compound	space group	system	method	remark	result
A-type La2O3	-	substitutional Zr on the La site complexed with substitutional Si on the La site, q = +2	r2SCAN	-	O Bader charge (one atom, 0.9 Å from the defect center) -1.54 e; O Bader charge (one atom, 2.1 Å from the defect center) -1.55 e; mean Bader charge on 2 O atoms at 2.6 Å from the defect centre -1.37 e; q_Bader(O) at 2.9 Å from the defect centre (mean of 2 atoms, lower-valued of 2 distinct sets there) -1.55 e; q_Bader(O) at 2.9 Å from the defect centre (mean of 2 atoms, higher-valued of 2 distinct sets there) -1.41 e; mean Bader charge on 2 La atoms at 3.2 Å from the defect centre 2.10 e
the reaction Ir(cod)(Cp)* → Ir(cyclo[CCHCHCHCH])(cod)* + H* on Ir(211)	-	cod: 1,5-cyclooctadiene	harmonic transition-state theory on RPBE//rev-vdW-DF2	an adsorbate's ring lies on the surface, and has nearly left its metal; the barrier may be far too high, as the path may not begin at the reactant's lowest pose; DFT didn't follow the whole path	log10 of the forward rate constant in s⁻¹ at 200 °C 0.0; log10 of the forward rate constant in s⁻¹ at 300 °C 2.1; log10 of the forward rate constant in s⁻¹ at 400 °C 3.7; log10(k_rev/s⁻¹) at 300 °C, per site at unit coverages -10.6
a free-standing (111) film of 6 cation layers cut from polar orthorhombic (Pca21) HfO2	-	polar axis c, with 1 × (OH⁻ added on the positive face and H⁺ added on the negative face), doped with 2 La for Hf and 1 O vacancy per 45 Å² cell, dopants in the outermost cation layer at the polarization's positive face	r2SCAN+rVV10	not checked against measurements	mean CN_eff(La) 6.0; average bond length around lanthanum 2.402 Å; average q_Bader(La) 2.14 e; smallest lanthanum–lanthanum spacing 3.59 Å; minimum La–oxygen vacancy separation 1.56 Å; average change in host bond vectors far from the dopant sites 0.00 Å
overall reaction 5 Mo(CO)6(g) + (3/2) Si2H6(g) ⟶ Mo5Si3(s) + 30 CO(g) + (9/2) H2(g)	-	-	CCSD(T) with measured sublimation enthalpies and rev-vdW-DF2's formation energy of the solid	-	enthalpy of reaction at 298 K 8.71 eV
H diffusion along the Σ7 (321)[-111] symmetric tilt grain boundary in bcc Mo	-	-	r2SCAN	this method missed its lab check	barrier to interstitial diffusion of H along [-111] 0.18 eV; barrier to interstitial diffusion of H along [1-45] 1.00 eV
wurtzite AlN	P63mc	Mg on Al's site next to interstitial H, net spin 0 μB at charge 0 and 1 μB at charge -1, in a metastable form at charge -1	HSE06	one charge is never the lowest (negative U); one vibration describes it poorly; from an extrapolated curve; such barriers missed their lab check, and real ones can be far lower	classical barrier to electron trapping by the defect in charge state 0, from configuration-coordinate curves 0.58 eV; E_b (Marcus), electron capture, q = 0 0.52 eV; nonradiative hole capture barrier in the Marcus approximation, charge state -1 before capture 0.41 eV
amorphous In-Ga mixed oxide with a molar In-to-Ga ratio of 1:2	-	O atom (bonded to 1 In and 2 Ga at 1.82 to 2.12 Å) (the lower in coupling of 2 such), pristine, quenched model 6	r2SCAN with semicore states	such values missed their lab check; a learned potential made the glass	¹⁷O C_Q 5.05 MHz
clean C54-TiSi2(001)	-	Ga atom (bonded to Si of the surface) of reacted GaCl3 (split into Ga (on Si) and 3 × Cl (on Ti)), θ = 0.64 nm⁻²	PBEsol ΔSCF on r2SCAN+rVV10 geometries	its lab check passed, but had no case like this; the thin slab distorts; the surface is metastable, as it has a lower form; its calibration, in a metal, may not carry over; other products may be lower	Ga 2p3/2 core-level binding energy relative to E_F (calibrated against one experimental peak) 1117.15 eV
an extra Ta atom in amorphous Ru37Ta37N26	-	relaxed from the largest voids, mean over sites	PBEsol on r2SCAN geometries	not checked against measurements; a learned potential made the glass	solution energy with respect to elemental bulk Ta 0.11 eV
an O vacancy with added F near the interface of Al2O3 on As-terminated GaAs(001)	-	1.8 Å into the amorphous Al2O3 from interface 1, the upper As-terminated (001) face of GaAs against Al2O3	HSE06	one site in one model; includes a wider rearrangement of the stack; its depth differs with its charge; not checked against measurements	dissociation energy for release of a free F atom, defect charge q = -1 in both initial and final states 6.22 eV; energy cost of removing the bound F as a free atom with E_F at mid-gap of GaAs 5.33 eV; BE w.r.t. free F atom (positive = bound, E_F at GaAs CB edge) 5.96 eV
Al	Fm-3m	interstitial He at the coherent twin boundary on (111), ΔE = E(site) − E(most stable bulk site)	r2SCAN (VASP)	not checked against measurements	E_seg (0.0 Å from the fault midplane, coordinated by 3 Al) -0.240 eV; E_seg (1.1 Å from the fault midplane, coordinated by 1 Al) -0.050 eV; E_seg (1.5 Å from the fault midplane, coordinated by 4 Al) 0.030 eV; E_seg (3.8 Å from the fault midplane, coordinated by 4 Al) 0.041 eV; E_seg (6.2 Å from the fault midplane, coordinated by 4 Al) 0.090 eV
Y-substituted polar orthorhombic HfO2 with Y on 6.25% of cation sites and 1.56% of the O sites vacant to compensate it	-	(001) layer under equibiaxial strain of -2%, one Hf30Y2O63 special quasi-random cell, domain-wall-free switching with interchange of spacer and polar sublayers	LDA	not checked against measurements	ferroelectric switching barrier 59.7 meV per formula unit; energy difference between the reversed and initial states at fixed dopant positions 24.0 meV per formula unit; P_s along c (ΔP/2) 56.0 μC/cm2
amorphous InGaZnO4 (cooled at 3 K/ps)	-	O atom (bonded to 1 In and 3 Zn; 3.89 Å from the defect) at an O vacancy holding two H (charge +2; as one H on metal and a hydroxyl; the missing O was bonded to 2 In and 2 Zn; nearest metals In at 2.1 Å, In at 2.1 Å, Zn at 2.2 Å, Zn at 2.5 Å and Ga at 3.4 Å)	r2SCAN	such values missed their lab check; a learned potential made the glass	¹⁷O C_Q -2.89 MHz; EFG tensor asymmetry 0.56
O at the coincidence interface of Cu(111) with two sheets of 2H-MoS2	-	one solute atom per 1.04 nm², matched at 19:12 surface cells, rotated by 6.6°, MoS2 strained by -0.2% and -0.2%	rev-vdW-DF2	the same calculation in r2SCAN missed its lab check; an idealized interface, with no sites tried inside the MoS2	Δ(2γ_int) per solute atom in the Rice-Wang model, solute on the Cu fracture surface (negative = embrittling) -1.01 eV
gallium dangling bond back-bonded to three nitrogen atoms near the interface of HfO2 with the (0001) surface of GaN	-	0.7 Å into the GaN from interface 1, the Ga face, (0001), of GaN against HfO2, total charge 0, reaction: Ga• + H2O → Ga-OH + H	LC-ωPBE	one path at one site in one model; the end was held apart, and is no minimum; the released atom ends up bonded, not free; not checked against measurements	energy change from the isolated neutral dangling bond and gaseous H2O to the final state 0.36 eV
one H atom on free-standing monolayer 1H-MoS2 with O in place of one S of the upper face	-	-	r2SCAN+rVV10	r2SCAN+rVV10 missed the one such barrier measured	saddle-point energy for passage through the sheet relative to the isolated atom 0.20 eV; saddle-point energy for passage through the sheet, referenced to ½ H2 2.53 eV; energy relative to an adatom on the pristine sheet, at the transition state for passing through 0.96 eV
amorphous In2O3 (a-In2O3)	-	In atom (bonded to 6 O; 3.97 Å from the defect) at an O vacancy holding one H (charge -1; as H on metal; the missing O was bonded to 3 In; nearest metals In at 1.7 Å, In at 1.9 Å, In at 2.2 Å, In at 3.3 Å and In at 3.7 Å)	LAK on r2SCAN geometries	such values missed their lab check, which had only other elements; a learned potential made the glass; the structure isn't a minimum in HSE06; it may ionize in a larger cell; metals trap two of the electrons, and in HSE06 such forms are almost never as stable as charge +1	¹¹⁵In nuclear quadrupole coupling constant (C_Q) 185 MHz
amorphous In-Ga mixed oxide with a molar In-to-Ga ratio of 2:1	-	In atom (bonded to 6 O; 3.62 Å from the defect) at interstitial H (charge -1; as H on metal; nearest metals In at 1.8 Å, In at 2.0 Å, In at 3.0 Å, In at 3.4 Å and Ga at 3.5 Å)	HSE06 on r2SCAN geometries	such values missed their lab check, which had only other elements; a learned potential made the glass; usually not the lowest form at this charge; includes a lasting rearrangement of the glass	¹¹⁵In nuclear quadrupole coupling constant (C_Q) -183 MHz
ZnO (P63mc) at a doping level of 2.6×10²¹ cm⁻³ (6.25% substitution of Zn by Mo)	-	neutral dopants repeated periodically, r2SCAN lattice constants of the undoped host, site symmetry m (C_s), SOC neglected	TASK on r2SCAN geometries	not checked against measurements; another form is close in energy, and other methods may prefer it; dopant states pin the Fermi level, so the carrier count is an estimate	calculated mean energy of the second-lowest majority-spin in-gap impurity band relative to the VBM 1.73 eV; calculated lower edge of the second-lowest majority-spin in-gap impurity band relative to the valence band maximum 1.63 eV; calculated top of the second-lowest majority-spin impurity band in the gap above the valence band edge 1.80 eV; filling fraction of the second-lowest in-gap impurity band in the majority-spin channel 100 %; share on Mo of the second-lowest majority-spin impurity band in the gap 74 %; site-projected weight on the neighbors of Mo (second in-gap impurity band from the bottom, majority spin) 17 %
pristine GaAs(110)	-	surface Ga atom (bonded to 3 As, and to C of the adsorbate; 0.5 Å below the adsorbate-free surface's top heavy atom) beside intact adsorbed CO, θ = 0.74 nm⁻²	r2SCAN ΔSCF on r2SCAN+rVV10 geometries	its lab check passed, but had no case like this; its calibration, in a metal, may not carry over	Ga 2p3/2 core-level binding energy (CLBE, from the surface's pre-adsorption vacuum level, aligned to one measured peak) 1122.13 eV
pristine am-HfO2 surface	-	surface Hf atom (bonded to 5 O, and to Cl of the adsorbate; 1.9 Å below the adsorbate-free surface's top heavy atom) beside reacted HfCl4 (split into Cl3Hf (on Hf and O) and Cl (on Hf)), θ = 0.84 nm⁻²	r2SCAN on r2SCAN+rVV10 geometries	one small patch, and a learned potential made the glass; other products may be lower	atoms-in-molecules (AIM) charge on Hf in the ground state 2.57 e; Bader charge of Hf with the core hole (hole charge included) 2.68 e
clean θ-TaN(0001) (Ta-terminated)	-	ordered monolayer of the thiol C4H10S (R-SH → RS* + ½ H2, R = butyl), 2-molecule cell, 3.84 molecules/nm²	rev-vdW-DF2	this kind of calculation missed its lab check; such tilts were far too large	tail tilt ⟨θ⟩ from the surface normal 45 °
clean AlAs(110)	-	neutral S atom on As's site, 1.36 nm² cell	r2SCAN+rVV10	-	S Bader charge, top atomic layer -1.67 e; Bader partial charge on sulfur in the 2nd atomic layer -1.72 e; q_Bader(S), third atomic layer -1.69 e; QTAIM charge of the S atom in the fourth atomic layer -1.68 e; net atomic charge of S from Bader analysis, sixth layer -1.68 e
InN (P63mc) with C on 2.78% of the In sites (8.9×10²⁰ cm⁻³)	-	periodic array of neutral dopants, at the undoped r2SCAN lattice, site symmetry m, no spin-orbit coupling	r2SCAN	not checked against measurements	VBM energy of the doped crystal relative to the pristine VBM, after alignment at the host cores -0.035 eV; remaining spectral weight at the top of the valence band 74 %; VBM weight on C 0.1 %